When CMn2Zn (11-20) (R-3m) (thickness t = 7.0 Å) is calculated with r2SCAN, the net spin moment is 1.43 μB/atom. When ordered GdPd2Si1.5Ge0.5 (Amm2) is calculated with HISS, the net spin moment is 1.43 μB/atom. When Ge2MnZr (P4/nmm) is calculated with r²SCAN+rVV10, the net spin moment is 0.61 μB/atom. We ran PBEsol on CaCoGe2Mn (100) (I-4m2) (thickness t = 5.9 Å) and found that its net spin moment is 0.66 μB/atom.